Computed values

| Crystal | Method | Mn-C bond length to the leaving ligand in the reactant [Å] | Overall Wiberg-Mayer bond order between the leaving ligand and the rest of the complex | Relaxed force constant of the breaking bond [N/m] | Bader charge of the leaving ligand in the reactant [e] | Electronic dissociation energy to unrelaxed fragments [kJ/mol] |
|---|---|---|---|---|---|---|
| gas-phase reaction MnCl(CO)5 → MnCl(CO)4 + CO | PBE0-D3(BJ) | 1.858 | 0.70 | 222 | -0.08 | 162 |